{"compound": "hexagonal HoPaAl₄", "space_group": "P6/mmm", "method": "r²SCAN", "E_form [eV per atom]": -0.37}
{"compound": "C: diamond with 4 H added, in charge state −1, structure 3a6ad1", "method": "Our DFT code (PBEsol)", "relative energy (starting structure = 0) [eV]": -5.35}
{"compound": "orthorhombic MgH₂F₄(011) surface", "space_group": "Pnnm", "method": "r2SCAN+rVV10", "specific surface energy [J/m^2]": 0.45}
{"compound": "orthorhombic AlN", "space_group": "Aem2", "method": "r²SCAN", "magnetic moment [Bohr magnetons per atom]": 0.00}
{"compound": "h⁺ in Ga₂O₃ (corundum) at +1% and −2% strain", "method": "Our DFT code (PBEsol+U)", "self-trapping energy EST [eV]": 0.975, "barrier for a single hop [eV]": 0.497, "optical depth of the trap [eV]": 2.70}
{"compound": "orthorhombic KAsO₂", "space_group": "Pbcm", "method": "r2SCAN+rVV10", "ρ [g/cc]": 3.50, "energy relative to the most stable decomposition products [meV per atom]": -53, "cohesive energy [eV per atom]": 4.13}
{"compound": "orthorhombic V₄B₈H", "space_group": "Fmm2", "system": "spin-unpolarized", "method": "r²SCAN", "E_form [eV per atom]": -0.55}
{"compound": "CrVO5", "space_group": "Cm", "method": "r2SCAN+U", "remark": "the magnetic order is undecided", "magnetic moment [Bohr magnetons per atom]": 0.14}
{"compound": "rhombohedral Bi₂AuTe₅", "space_group": "R3̄m", "method": "r2SCAN+rVV10", "theoretical bandgap energy [eV]": 0.00}
{"compound": "cubic Ba₂Pa₆OsIr(111) surface", "space_group": "Fm3̄m", "system": "another cut of the same face", "method": "r²SCAN", "remark": "perhaps lowered by a distortion", "specific surface energy [J/m^2]": 0.88}
{"compound": "SnO doped to 10^17 cm⁻³ with thallium and grown at 300 °C with the anion chemical potential a fraction 1 of the way from the anion-poor to the anion-rich limit", "method": "Our DFT code (r2SCAN)", "remark": "an upper limit", "log10 of the compensating charge concentration in cm⁻³": 12}
{"compound": "tetragonal LiTe₂O₄Cl", "space_group": "P4/mmm", "method": "HSE06", "theoretical bandgap energy [eV]": 1.37}
{"compound": "Cu₂O:Mg (N_Mg = 10^15 cm⁻³, T_growth = 1100 °C, anion share = 0)", "method": "Our DFT code (r2SCAN)", "acceptor binding energy [eV]": 0.145, "log10 of the compensating charge concentration in cm⁻³": 17.31}
{"compound": "tetragonal Pd₄P", "space_group": "P4̄2₁c", "system": "species: O2", "method": "r²SCAN", "energy release (−ΔE) on reactive uptake of O₂ [eV per molecule]": 4.53, "first-step O₂ uptake by mass [%]": 2.9}
{"compound": "monoclinic Rb₂MoO₄", "space_group": "P2₁/c", "method": "r²SCAN", "magnetic moment [Bohr magnetons per atom]": 0.00}
{"compound": "CsCo3O6", "space_group": "P-31m", "method": "r2SCAN+U", "E_form [eV per atom]": -1.24}
{"compound": "orthorhombic K₂AgP", "space_group": "Cmcm", "method": "HSE06", "theoretical minimum direct energy gap [eV]": 1.93}
{"compound": "rock-salt TaC", "space_group": "Fm-3m", "system": "(100) surface", "method": "PBE", "work function φ [eV]": 3.66, "lab value": "TaC (Fm-3m): work function = 3.93 eV (298 K)"}
{"compound": "tetragonal LiThPbSb", "space_group": "P4/nmm", "method": "r2SCAN+rVV10", "E_form [eV per atom]": -0.73}
{"compound": "monoclinic TlPb₂F₇", "space_group": "C2/m", "method": "DD-r2SCANH with spin-orbit coupling", "theoretical bandgap energy [eV]": 5.74}
{"compound": "rhombohedral La₃GaO₆", "space_group": "R3̄", "method": "HSE06", "E_form [eV per atom]": -3.01}
{"compound": "H|Si1Ge1|CH3 at −1.5% strain with 25×10¹² electrons per cm²", "method": "VASP (PBE, rigid bands)", "gate voltage Vg [V]": 3.26, "CET [nm]": 1.65}
{"compound": "monoclinic K₂Ag₂Ca₃Br₁₀", "space_group": "C2/m", "method": "r2SCAN+rVV10", "mean atomic volume [Å3/atom]": 29.6}
{"compound": "tetragonal Tl₂Zn₃Ga₄S₁₂", "space_group": "I4̄", "method": "HSE06", "theoretical bandgap energy [eV]": 2.32}